Calculated properties

1. Na-Hg compound NaHg5 [Cmmm]: r2SCAN reflection dip wavelength λ_dip 700 nm, dip reflectance 48 %
2. Y-Sc-Rh compound Y5ScRh6 [Cmmm]: r2SCAN reflection dip wavelength λ_dip 460 nm, dip reflectance 30 %
3. S2 Se1 Si1 Y4 [P2/m]: r2SCAN reflection dip wavelength λ_dip 700 nm, dip reflectance 25 %
4. SrAl3Ge (strontium aluminum germanide) [I4mm]: r2SCAN reflection dip wavelength λ_dip 700 nm, dip reflectance 55 %
5. V3W2Cr4 [P-3m1]: r2SCAN reflection dip wavelength λ_dip 410 nm, dip reflectance 57 %
6. Th2IrI2 [C2/m]: r2SCAN+rVV10 reflection dip wavelength λ_dip 560 nm, dip reflectance 25 %
7. Li-Cd-In compound Li6CdIn [Amm2]: r2SCAN reflection dip wavelength λ_dip 520 nm, dip reflectance 62 %
8. Mg-Ti-Rh-In compound MgTiRhIn [P4mm]: r2SCAN reflection dip wavelength λ_dip 570 nm, dip reflectance 50 %
9. PtSnS3 (platinum tin sulfide) [Pnma]: r2SCAN+rVV10 reflection dip wavelength λ_dip 700 nm, dip reflectance 38 %
10. Sc4AgAu5 [P4/mmm]: r2SCAN reflection dip wavelength λ_dip 460 nm, dip reflectance 34 %
11. Ca3IrN3 (calcium iridium nitride) [P6_3/m]: r2SCAN reflection dip wavelength λ_dip 460 nm, dip reflectance 19 %
12. Ba2MgPt4In3 [P-4m2]: r2SCAN reflection dip wavelength λ_dip 460 nm, dip reflectance 41 %